| compound | space group | case | method | result |
|---|---|---|---|---|
| BeMn3Te4 | P-4m2 | +0.75% uniaxial strain along [110] | DFT (PBEsol) | net magnetic moment 0.00 μB per atom |
| PbGe3O8 | C2/m | - | WC | hole mass (harmonic mean over directions) 1.458 m_e |